crystal  space group  method  formation energy [eV/atom]  measured
Cs4Hg3Zn3Ge2Se12  C2/c  r2SCAN  -0.80  -
Zr2TiS3Br3  Pmmn  r2SCAN+rVV10  -1.69  -
zinc orthosilicate-III  -  r2SCAN  -2.25  Zn2SiO4 (R-3): formation enthalpy = -1636.7 kJ/mol (298 K)
Lu6Hf2V5Re3B32  Pm  HSE06  -0.79  -
NaPrSnS3  P3m1  r2SCAN+rVV10  -1.50  -
ZnIn2NF5  Pmn21  r2SCAN+rVV10  -2.06  -
NaBC  P63/mmc  r2SCAN  -0.12  -
CaCoGa2Al4  P4/mmm  r2SCAN  -0.39  -
Ba2Hf2Ge3O12  P212121  r2SCAN  -2.79  -
HgCdSnS4  I-4  r2SCAN+rVV10  -0.47  -
Ca5Ni2In  I4/mcm  r2SCAN  -0.22  -
half-Heusler HfPtGe  F-43m  r2SCAN  -1.07  -